Calculated properties

cubic CoSi2 (cobalt silicide) [Fm-3m], cleavage through a sheet of Ru on Co sites in the (111) plane, C1 fluorite type, Ru density 2.05 nm⁻² (1/4 planar primitive cells), cell kept neutral, split between atomic planes 1.53 Å apart, Si as the outermost layer on each side | DFT (r2SCAN) (remark: not checked against measurements) | change in the rigid work of separation per Ru atom (from the pure crystal's) -0.40 eV | peak traction (in rigid separation) 29.5 GPa | relative change in the peak traction (from the pure crystal's) -4.0 %
Ru [P63/mmc], cleavage through a sheet of Ag on Ru sites in the (0001) plane, 3.95 Ag per nm² or 1 per 4 primitive cells of the plane, neutral cell, cut between atomic planes 2.13 Å apart | r2SCAN+rVV10 on r2SCAN geometries (remark: the same calculation in r2SCAN missed its lab check) | change in the relaxed work of separation per Ag atom (its segregation energy from the crystal to the new surface, negative if it embrittles) -1.76 eV | relative change in the relaxed work of separation (from the pure crystal's) -17.1 %
quartz (SiO2) [P3221], P_Si-H_i associate, total magnetic moment 0 μB for q = +2 and 1 μB for q = +1 | HISS (remark: it has rearranged away from the named sites; one charge is never the lowest (negative U); the pair isn't bound at some charges; this method missed its lab check) | transition level above valence band (+2/+1) 4.58 eV | transition level below conduction band (+2/+1) 4.39 eV
cubic ordered ZnSe0.25S0.75 [P-43m], F_i, ordered alloy | DD-RSH-CAM | distance from the F atom to its nearest neighbour, Zn (charge +1) 1.92 Å | distance from the F atom to its nearest neighbour, Zn (charge -1) 2.14 Å
hydroxylated rutile SnO2(110), with 4.7 terminal OH and 4.7 bridging OH per nm², reaction O-H* + SnMe(NMe2)3 → O-Sn(NMe2)3* + CH4 (first ligand exchange), 1.29 nm² cell | HSE06-D3(BJ)//r2SCAN+rVV10 (remark: r2SCAN+rVV10 missed its lab check on barriers; a barrierless path may exist; a lower path may exist; other bonds change too; sensitive to the slab's thickness) | reverse barrier (from the adsorbed products) 2.56 eV
orthorhombic ZrSi2 (zirconium silicide) [Cmcm], P_i diffusion, stable configuration: substitutional P on the Si sublattice plus the ejected Si atom | r2SCAN+rVV10 on rescaled r2SCAN geometries (remark: not checked against measurements; a lower path may have been missed) | migration barrier for diffusion along [100] (without zero-point energy) 1.09 eV | migration barrier for diffusion along [100] (with zero-point energy from r2SCAN) 1.07 eV
indium gallium oxide (amorphous, 1 In per 2 Ga), O atom (neighbours Ga at 1.85 Å (which has 4 O), Ga at 1.87 Å (4 O), Ga at 2.01 Å (5 O); 1.96 Å from the defect) at an O vacancy with one H 3.4 Å away (charge +1; as H on metal; the missing O was bonded to 1 In and 3 Ga; the metals nearest to the vacant site are Ga at 1.8 Å, Ga at 2.0 Å, Ga at 2.2 Å, In at 2.7 Å and Ga at 3.3 Å) | DFT (r2SCAN) (remark: such values missed their lab check; a learned potential made the glass) | quadrupole coupling C_Q of ¹⁷O 6.32 MHz | field-gradient asymmetry η 0.21
InAlP2 (P-4m2) with Zn on 12.5% of the Al sites (1.4×10²¹ cm⁻³), ordered alloy, periodic array of neutral dopants, at the undoped r2SCAN lattice, no spin-orbit coupling | HSE06 on r2SCAN geometries (remark: this method missed its lab check) | optical effective mass (undoped host with as many holes in rigid bands) 0.667 m_e | unscreened plasma energy (undoped host with as many holes in rigid bands) 1.68 eV